Calculated properties

Task: estimate the r²SCAN result for diffusion of gallium along the Σ3 (111)[1-10] symmetrical tilt grain boundary in face-centered cubic copper (remark: this method missed its lab check).
Answer: Ga_Cu–V_Cu pair migration barrier along [1-10] 0.81 eV and Ga_Cu–V_Cu pair migration barrier along [11-2] 0.81 eV